{"compound": "amorphous InGaZnO4 of low density (5.53 g/cm³)", "system": "In atom (neighbours O at 2.05, 2.06, 2.19, 2.26, 2.30 and 2.52 Å; nearest metal In at 3.10 Å; 4.59 Å from the defect) at an O vacancy (charge +1; the missing O was bonded to 2 In and 1 Ga; nearest metals In at 1.9 Å, In at 2.2 Å, Ga at 2.9 Å, Ga at 3.2 Å and Zn at 3.2 Å)", "method": "LAK on r²SCAN geometries", "remark": "a learned potential made the glass; this form is never the stable one in HSE06", "s-orbital spin population in the atom's PAW sphere [electrons]": 0.001, "p component of the local spin magnetization in the PAW sphere [electrons]": 0.000, "l = 2 spin population in the atom's PAW augmentation sphere [electrons]": 0.000}
{"compound": "amorphous mixed oxide of indium, gallium and zinc in the atomic proportions 1:1:4", "system": "O atom (neighbours Ga at 1.85 Å (which has 4 O), Zn at 1.93 Å (4 O), Zn at 1.95 Å (3 O); 3.22 Å from the defect) at an O vacancy (charge +1; the missing O was bonded to 4 Zn; nearest metals Zn at 1.8 Å, Zn at 1.9 Å, Zn at 2.0 Å, Zn at 2.3 Å and Ga at 3.5 Å)", "method": "LAK on r²SCAN geometries", "remark": "a learned potential made the glass; this form is never the stable one in HSE06", "s-orbital spin population in the atom's PAW sphere [electrons]": 0.002, "p component of the local spin magnetization in the PAW sphere [electrons]": 0.048}
{"compound": "amorphous gallium-zinc oxide (5:1 Ga:Zn)", "system": "O atom (neighbours Ga at 1.90 Å (which has 5 O), Ga at 1.91 Å (4 O), Ga at 1.92 Å (4 O); 2.31 Å from the defect) at interstitial H (charge 0; as H on metal; nearest metals Ga at 2.0 Å, Ga at 2.4 Å, Ga at 2.9 Å, Ga at 3.0 Å and Ga at 3.0 Å)", "method": "HSE06 on r²SCAN geometries", "remark": "a learned potential made the glass; this form is never the stable one in HSE06", "s-orbital spin population in the atom's PAW sphere [electrons]": 0.008, "p component of the local spin magnetization in the PAW sphere [electrons]": 0.064}
{"compound": "amorphous indium-gallium oxide (1:2 In:Ga)", "system": "Ga atom (neighbours O at 1.82, 1.86 and 1.95 Å; H at 1.58 Å; nearest metal Ga at 2.91 Å; 1.58 Å from the defect) at an O vacancy holding one H (charge 0; as H on metal; the missing O was bonded to 2 Ga; nearest metals Ga at 1.6 Å, Ga at 1.9 Å, Ga at 2.6 Å, In at 3.2 Å and Ga at 3.5 Å)", "method": "r2SCAN", "remark": "a learned potential made the glass; it may ionize in a larger cell; this form is never the stable one in HSE06", "s-orbital spin population in the atom's PAW sphere [electrons]": -0.008, "p component of the local spin magnetization in the PAW sphere [electrons]": 0.006, "l = 2 spin population in the atom's PAW augmentation sphere [electrons]": 0.017}
{"compound": "amorphous indium-zinc oxide (1:1 In:Zn)", "system": "O atom (neighbours Zn at 2.11 Å (which has 4 O), In at 2.12 Å (5 O), In at 2.15 Å (5 O), In at 2.22 Å (6 O); 3.47 Å from the defect) at an O vacancy (charge +1; the missing O was bonded to 3 In and 1 Zn; nearest metals Zn at 1.8 Å, In at 2.1 Å, In at 2.1 Å, In at 2.9 Å and In at 3.1 Å)", "method": "LAK on r²SCAN geometries", "remark": "a learned potential made the glass; it may ionize in a larger cell; this form is never the stable one in HSE06", "s-orbital spin population in the atom's PAW sphere [electrons]": 0.005, "p component of the local spin magnetization in the PAW sphere [electrons]": 0.049}
{"compound": "amorphous Ga2O3", "system": "Ga atom (neighbours O at 1.84, 1.86, 1.86, 1.94 and 2.10 Å; nearest metal Ga at 2.87 Å; 4.7 Å from the defect) at an O vacancy holding one H (charge 0; as H on metal; the missing O was bonded to 3 Ga; nearest metals Ga at 1.4 Å, Ga at 1.8 Å, Ga at 2.6 Å, Ga at 3.4 Å and Ga at 3.5 Å)", "method": "HSE06 on r²SCAN geometries", "remark": "a learned potential made the glass; this form is never the stable one in HSE06", "s-orbital spin population in the atom's PAW sphere [electrons]": 0.003, "p component of the local spin magnetization in the PAW sphere [electrons]": 0.004, "l = 2 spin population in the atom's PAW augmentation sphere [electrons]": 0.001}
{"compound": "amorphous indium-zinc oxide (1:2 In:Zn)", "system": "Zn atom (neighbours O at 1.93, 1.99 and 2.02 Å; nearest metal In at 2.80 Å; 1.91 Å from the defect) at an O vacancy (charge +1; the missing O was bonded to 4 Zn; nearest metals Zn at 1.9 Å, Zn at 1.9 Å, Zn at 2.0 Å, Zn at 2.4 Å and Zn at 3.4 Å)", "method": "HSE06 on r²SCAN geometries", "remark": "a learned potential made the glass; it may ionize in a larger cell; this form is never the stable one in HSE06", "s-orbital spin population in the atom's PAW sphere [electrons]": 0.026, "p component of the local spin magnetization in the PAW sphere [electrons]": 0.024, "l = 2 spin population in the atom's PAW augmentation sphere [electrons]": 0.005}
{"compound": "amorphous In-Ga-Zn oxide (In:Ga:Zn = 1:1:2)", "system": "In atom (neighbours O at 2.13, 2.16, 2.18 and 2.24 Å; nearest metal Zn at 3.23 Å; 1.96 Å from the defect) with the most spin in its sphere at an O vacancy (charge +1; the missing O was bonded to 2 In and 2 Zn; nearest metals Zn at 1.9 Å, In at 2.0 Å, In at 2.5 Å, Zn at 3.0 Å and Ga at 3.4 Å)", "method": "r2SCAN", "remark": "a learned potential made the glass; this form is never the stable one in HSE06", "s-orbital spin population in the atom's PAW sphere [electrons]": 0.099, "p component of the local spin magnetization in the PAW sphere [electrons]": 0.075, "l = 2 spin population in the atom's PAW augmentation sphere [electrons]": 0.009}
{"compound": "amorphous gallium-zinc oxide (1:1 Ga:Zn)", "system": "Zn atom (neighbours O at 1.91, 1.96, 2.06 and 2.07 Å; nearest metal Zn at 2.64 Å; 4.39 Å from the defect) at an O vacancy holding one H (charge 0; as H on metal; the missing O was bonded to 2 Ga and 2 Zn; nearest metals Ga at 1.6 Å, Ga at 1.7 Å, Zn at 2.1 Å, Zn at 2.4 Å and Zn at 2.9 Å)", "method": "r2SCAN", "remark": "a learned potential made the glass; this form is never the stable one in HSE06", "s-orbital spin population in the atom's PAW sphere [electrons]": 0.007, "p component of the local spin magnetization in the PAW sphere [electrons]": 0.004, "l = 2 spin population in the atom's PAW augmentation sphere [electrons]": 0.000}
{"compound": "amorphous gallium-zinc oxide (1:2 Ga:Zn)", "system": "Zn atom (neighbours O at 1.88, 1.91 and 1.92 Å; nearest metal Zn at 2.79 Å; 2.1 Å from the defect) at an O vacancy (charge +1; the missing O was bonded to 1 Ga and 3 Zn; nearest metals Zn at 2.0 Å, Zn at 2.1 Å, Zn at 2.3 Å, Zn at 3.0 Å and Ga at 3.0 Å)", "method": "HSE06 on r²SCAN geometries", "remark": "a learned potential made the glass; this form is never the stable one in HSE06", "s-orbital spin population in the atom's PAW sphere [electrons]": 0.014, "p component of the local spin magnetization in the PAW sphere [electrons]": 0.030, "l = 2 spin population in the atom's PAW augmentation sphere [electrons]": 0.019}
{"compound": "amorphous mixed oxide of indium, gallium and zinc in the atomic proportions 1:2:1", "system": "O atom (neighbours Ga at 1.85 Å (which has 4 O), In at 2.12 Å (6 O), In at 2.13 Å (3 O); 3.08 Å from the defect) at an O vacancy (charge +1; the missing O was bonded to 1 In and 2 Ga; nearest metals In at 1.7 Å, Ga at 2.0 Å, Ga at 2.0 Å, Ga at 3.6 Å and Ga at 3.8 Å)", "method": "r2SCAN", "remark": "a learned potential made the glass; this form is never the stable one in HSE06", "s-orbital spin population in the atom's PAW sphere [electrons]": 0.004, "p component of the local spin magnetization in the PAW sphere [electrons]": 0.051}
{"compound": "amorphous indium-zinc oxide (1:3 In:Zn)", "system": "In atom (neighbours O at 2.14, 2.17, 2.17, 2.23, 2.30 and 2.35 Å; nearest metal Zn at 3.06 Å; 4.6 Å from the defect) at an O vacancy (charge +1; the missing O was bonded to 1 In and 3 Zn; nearest metals Zn at 1.9 Å, Zn at 1.9 Å, Zn at 2.5 Å, In at 2.6 Å and In at 3.3 Å)", "method": "LAK on r²SCAN geometries", "remark": "a learned potential made the glass; it may ionize in a larger cell; this form is never the stable one in HSE06", "s-orbital spin population in the atom's PAW sphere [electrons]": 0.002, "p component of the local spin magnetization in the PAW sphere [electrons]": 0.000, "l = 2 spin population in the atom's PAW augmentation sphere [electrons]": 0.000}
{"compound": "amorphous mixed oxide of indium, gallium and zinc in the atomic proportions 1:3:2", "system": "O atom (neighbours Ga at 1.83 Å (which has 4 O), Zn at 1.91 Å (4 O), In at 2.16 Å (5 O); 2.75 Å from the defect) at an O vacancy holding two H (charge +1; as two H on metals; the missing O was bonded to 1 In, 1 Ga and 2 Zn; nearest metals Ga at 1.7 Å, Zn at 1.9 Å, Zn at 2.3 Å, In at 2.8 Å and Zn at 3.5 Å)", "method": "HSE06 on r²SCAN geometries", "remark": "a learned potential made the glass; this form is never the stable one in HSE06", "s-orbital spin population in the atom's PAW sphere [electrons]": 0.001, "p component of the local spin magnetization in the PAW sphere [electrons]": 0.017}
{"compound": "amorphous mixed oxide of indium, gallium and zinc in the atomic proportions 2:1:3", "system": "In atom (neighbours O at 2.08, 2.09, 2.13, 2.14, 2.33 and 2.64 Å; nearest metal Ga at 3.02 Å; 4.97 Å from the defect) at an O vacancy (charge +1; the missing O was bonded to 1 In and 2 Zn; nearest metals Zn at 1.6 Å, In at 2.0 Å, Zn at 2.5 Å, Zn at 3.3 Å and Zn at 3.4 Å)", "method": "LAK on r²SCAN geometries", "remark": "a learned potential made the glass; the structure isn't a minimum in HSE06; it may ionize in a larger cell; this form is never the stable one in HSE06", "s-orbital spin population in the atom's PAW sphere [electrons]": 0.003, "p component of the local spin magnetization in the PAW sphere [electrons]": 0.001, "l = 2 spin population in the atom's PAW augmentation sphere [electrons]": 0.000}
{"compound": "amorphous In2O3", "system": "In atom (neighbours O at 2.09, 2.14, 2.15 and 2.23 Å; nearest metal In at 3.17 Å; 1.87 Å from the defect) with the most spin in its sphere at an O vacancy (charge +1; the missing O was bonded to 3 In; nearest metals In at 1.9 Å, In at 2.0 Å, In at 2.9 Å, In at 3.6 Å and In at 3.7 Å)", "method": "HSE06 on r²SCAN geometries", "remark": "a learned potential made the glass; it may ionize in a larger cell; this form is never the stable one in HSE06", "s-orbital spin population in the atom's PAW sphere [electrons]": 0.086, "p component of the local spin magnetization in the PAW sphere [electrons]": 0.049, "l = 2 spin population in the atom's PAW augmentation sphere [electrons]": 0.007}
{"compound": "amorphous indium-zinc oxide (1:5 In:Zn)", "system": "Zn atom (neighbours O at 1.90, 1.96 and 1.96 Å; nearest metal Zn at 2.69 Å; 2.03 Å from the defect) at an O vacancy (charge +1; the missing O was bonded to 4 Zn; nearest metals Zn at 1.8 Å, Zn at 1.9 Å, Zn at 2.0 Å, Zn at 2.5 Å and Zn at 3.2 Å)", "method": "r2SCAN", "remark": "a learned potential made the glass; this form is never the stable one in HSE06", "s-orbital spin population in the atom's PAW sphere [electrons]": 0.021, "p component of the local spin magnetization in the PAW sphere [electrons]": 0.028, "l = 2 spin population in the atom's PAW augmentation sphere [electrons]": 0.010}
{"compound": "amorphous In-Zn oxide (In:Zn = 5:1)", "system": "O atom (neighbours In at 2.03 Å (which has 4 O), In at 2.15 Å (5 O), In at 2.26 Å (6 O); 2.08 Å from the defect) at an O vacancy holding one H (charge 0; as H on metal; the missing O was bonded to 3 In and 1 Zn; nearest metals Zn at 2.1 Å, In at 2.1 Å, In at 2.2 Å, In at 2.4 Å and In at 3.4 Å)", "method": "LAK on r²SCAN geometries", "remark": "a learned potential made the glass; it may ionize in a larger cell; this form is never the stable one in HSE06", "s-orbital spin population in the atom's PAW sphere [electrons]": 0.005, "p component of the local spin magnetization in the PAW sphere [electrons]": 0.076}
{"compound": "amorphous mixed oxide of indium, gallium and zinc in the atomic proportions 3:2:1", "system": "In atom (neighbours O at 2.09, 2.10, 2.13, 2.15, 2.42 and 2.51 Å; nearest metal Ga at 3.09 Å; 2.32 Å from the defect) at an O vacancy (charge +1; the missing O was bonded to 2 In and 2 Ga; nearest metals In at 2.1 Å, Ga at 2.3 Å, In at 2.3 Å, Ga at 2.4 Å and In at 3.0 Å)", "method": "r2SCAN", "remark": "a learned potential made the glass; it may ionize in a larger cell; this form is never the stable one in HSE06", "s-orbital spin population in the atom's PAW sphere [electrons]": 0.005, "p component of the local spin magnetization in the PAW sphere [electrons]": 0.000, "l = 2 spin population in the atom's PAW augmentation sphere [electrons]": 0.000}
{"compound": "amorphous mixed oxide of indium, gallium and zinc in the atomic proportions 5:1:6", "system": "In atom (neighbours O at 2.05, 2.14, 2.26 and 2.33 Å; nearest metal Zn at 2.76 Å; 2.83 Å from the defect) with the most spin in its sphere at an O vacancy holding one H (charge 0; as H on metal; the missing O was bonded to 3 In and 1 Zn; nearest metals Zn at 1.9 Å, In at 2.5 Å, Zn at 2.6 Å, In at 2.6 Å and In at 2.8 Å)", "method": "r2SCAN", "remark": "a learned potential made the glass; the structure isn't a minimum in HSE06; it may ionize in a larger cell; this form is never the stable one in HSE06", "s-orbital spin population in the atom's PAW sphere [electrons]": 0.089, "p component of the local spin magnetization in the PAW sphere [electrons]": 0.036, "l = 2 spin population in the atom's PAW augmentation sphere [electrons]": 0.005}
{"compound": "amorphous gallium-zinc oxide (2:1 Ga:Zn)", "system": "Zn atom (neighbours O at 1.90, 1.97, 1.98 and 2.01 Å; nearest metal Ga at 3.07 Å; 4.41 Å from the defect) at an O vacancy (charge +1; the missing O was bonded to 2 Ga and 1 Zn; nearest metals Ga at 1.6 Å, Zn at 2.0 Å, Ga at 2.5 Å, Zn at 2.9 Å and Ga at 3.1 Å)", "method": "r2SCAN", "remark": "a learned potential made the glass; this form is never the stable one in HSE06", "s-orbital spin population in the atom's PAW sphere [electrons]": 0.003, "p component of the local spin magnetization in the PAW sphere [electrons]": 0.002, "l = 2 spin population in the atom's PAW augmentation sphere [electrons]": 0.001}
{"compound": "amorphous mixed oxide of indium, gallium and zinc in the atomic proportions 3:1:2", "system": "H atom (neighbours In at 1.86 Å (which has 4 O), In at 2.01 Å (5 O); nearest O at 2.75 and 2.77 Å) at an O vacancy holding two H (charge +1; as two H on metals; the missing O was bonded to 2 In, 1 Ga and 1 Zn; nearest metals In at 2.1 Å, In at 2.1 Å, Ga at 2.3 Å, Zn at 2.8 Å and Ga at 3.3 Å)", "method": "LAK on r²SCAN geometries", "remark": "a learned potential made the glass; this form is never the stable one in HSE06", "s-orbital spin population in the atom's PAW sphere [electrons]": 0.001}
{"compound": "amorphous mixed oxide of indium, gallium and zinc in the atomic proportions 1:3:6", "system": "Ga atom (neighbours O at 1.82, 1.84 and 1.88 Å; nearest metal Ga at 2.72 Å; 2.82 Å from the defect) with the most spin in its sphere at an O vacancy holding one H (charge 0; as H on metal; the missing O was bonded to 1 Ga and 3 Zn; nearest metals Ga at 1.8 Å, Zn at 1.9 Å, Zn at 2.4 Å, Zn at 2.7 Å and Ga at 2.9 Å)", "method": "r2SCAN", "remark": "a learned potential made the glass; it may ionize in a larger cell; this form is never the stable one in HSE06", "s-orbital spin population in the atom's PAW sphere [electrons]": 0.066, "p component of the local spin magnetization in the PAW sphere [electrons]": 0.064, "l = 2 spin population in the atom's PAW augmentation sphere [electrons]": 0.016}
{"compound": "amorphous indium-gallium oxide (3:1 In:Ga)", "system": "In atom (neighbours O at 2.10, 2.15, 2.15 and 2.21 Å; nearest metal In at 2.90 Å; 4.79 Å from the defect) with the most spin in its sphere at an O vacancy holding one H (charge 0; as H on metal; the missing O was bonded to 2 In and 2 Ga; nearest metals Ga at 2.0 Å, In at 2.3 Å, Ga at 2.4 Å, In at 2.4 Å and Ga at 3.4 Å)", "method": "LAK on r²SCAN geometries", "remark": "a learned potential made the glass; it may ionize in a larger cell; this form is never the stable one in HSE06", "s-orbital spin population in the atom's PAW sphere [electrons]": 0.134, "p component of the local spin magnetization in the PAW sphere [electrons]": 0.106, "l = 2 spin population in the atom's PAW augmentation sphere [electrons]": 0.002}
{"compound": "amorphous mixed oxide of indium, gallium and zinc in the atomic proportions 1:4:1", "system": "Ga atom (neighbours O at 1.81, 1.81 and 1.87 Å; nearest metal Ga at 3.14 Å; 1.75 Å from the defect) with the most spin in its sphere at an O vacancy (charge +1; the missing O was bonded to 3 Ga; nearest metals Ga at 1.7 Å, Ga at 2.1 Å, Ga at 2.4 Å, Ga at 3.4 Å and In at 3.6 Å)", "method": "LAK on r²SCAN geometries", "remark": "a learned potential made the glass; this form is never the stable one in HSE06", "s-orbital spin population in the atom's PAW sphere [electrons]": 0.053, "p component of the local spin magnetization in the PAW sphere [electrons]": 0.072, "l = 2 spin population in the atom's PAW augmentation sphere [electrons]": 0.009}